Simulation summary

[SCAN] Mg2Zn2SiGeO8 (Cm) (remark: doubtful: it includes the strain energy of another functional's geometry): ΔH_mix relative to MgZnGeO4 (C2/m) and MgZnSiO4 (C2/m) = 0.784 meV/atom